According to CAM-B3LYP, SrCdAsI (R-3m) ((0001) in-plane biaxial strain of -1%) (remark: doubtful: the k-mesh, or the interpolation on it, may be too coarse) has a calculated minimum vertical band gap of 4.603 eV.

According to DFT-LDA, Ge5SSe2Te2 (R3m) (remark: doubtful: the gap is so narrow that the bands may be crossed or inverted) has a calculated minimum vertical band gap of 0.537 eV.

At the HSE06 hybrid DFT level, MgS (P63/mmc) (on the lattice of MgSe) shows a calculated minimum vertical band gap of 3.532 eV.

According to GW (G0W0@r²SCAN), Li3PSe4 (Pmn21) has a calculated minimum vertical band gap of 3.672 eV.

According to DFT (PBEsol), HgZn3Se4 (P-43m) has a calculated minimum vertical band gap of 0.567 eV.

At the DFT (PBEsol) level, Mg2Cd2SSe3 (P3m1) (+2% biaxial strain in the (11-20) plane, other dimensions held) shows a calculated minimum vertical band gap of 1.070 eV.

According to DD-RSH-CAM, SiBr4 (I-42m) (at 2 GPa) has a calculated minimum vertical band gap of 6.978 eV.

At the DFT (PBEsol) level, Nb2Fe3Sn2 (R3m) (using the Nb2Ru3Sn2 cell parameters) shows a calculated minimum vertical band gap of 0.536 eV.

According to HSE06 hybrid DFT, CsHg2GaSe4 (I222) has a calculated minimum vertical band gap of 2.378 eV.

According to SOGGA11, In4GaSb5 (Imm2) (remark: doubtful: the gap is so narrow that the bands may be crossed or inverted) has a calculated minimum vertical band gap of 0.052 eV. Measurements on Ga0.2In0.8Sb (alloy, F-43m) find a band gap of 0.23 eV (polycrystal, 300 K, electrical and optical).

At the HSE06 hybrid DFT level, CdHgZn3Se5 (Imm2) shows a calculated minimum vertical band gap of 1.450 eV.

According to r2SCAN meta-GGA, Al4PSb3 (R3m) has a calculated minimum vertical band gap of 0.709 eV.